Computed values

GGA-PBE predicts that trigonal titanium molybdenum aluminum carbide TiMo3Al2C2 (space group No. 156) has a near-Fermi-level density of states (DOS, window half-width ≈ 0.4 eV) of 0.455 states/eV per atom. GGA-PBE predicts that an isolated sheet of tantalum molybdenum sulfide TaMoS4 has a near-Fermi-level density of states (DOS, window half-width ≈ 0.4 eV) of 0.429 states/eV per atom.